DFT-PBEsol run on ordered Ga₀.₄Al₀.₆P₀.₈As₀.₂ [R3m] finished: hole mass (harmonic mean over directions) = 0.307 m_e
DFT-PBE run on Pb₃S₂Se [I4/mmm] finished: elastic Debye temperature = 211.3 K
CHGNet 0.3.0 (machine-learned potential) run on HfV₃O₈ [P-4m2] finished: volume = 12.2 Å³ per atom
DFT-PBEsol run on TiSiC₂ [R3m] (remark: doubtful) finished: hole mass (harmonic mean over directions) = 1.396 m_e
RPBE run on Co₂PtNi [P4/mmm] finished: longitudinal speed of sound in a polycrystal = 5.149 km/s, transverse speed of sound in a polycrystal = 2.816 km/s, elastic Debye temperature = 402.5 K
DFT-PBEsol run on In₃PAsSb [Cm] finished: formation energy = -0.14 eV per atom
r2SCANh run on ordered Mg₀.₅Zn₀.₅S₀.₅Se₀.₅ [Pmm2], +1% strain applied along the [001] axis finished: calculated smallest direct gap = 3.123 eV
DFT-PBE run on In₃N₂P [Cm], +1.8% shear, axes [001] and [010] finished: mean distance to the nearest neighbour = 2.254 Å, shortest distance from P to its first shell of neighbours = 2.457 Å, longest distance from P to its first shell of neighbours = 2.539 Å
DFT-PBEsol run on Sr₄P₃ [I-43d] (remark: doubtful: it includes the strain energy of another functional's geometry) finished: formation energy = -1.03 eV per atom
PET-MAD-S 1.6 (machine-learned potential) run on ordered Ga₀.₅Al₀.₅As [F-43m] finished: formation energy = -0.53 eV per atom
RPBE run on tungsten(VI) sulfide [P6/mmm] finished: density of states within about 0.4 eV of the Fermi level = 0.510 states/eV per atom
DFT (LDA) run on Sb2Te3, sheet, +1.5% biaxial strain in its plane finished: electron affinity = 4.71 eV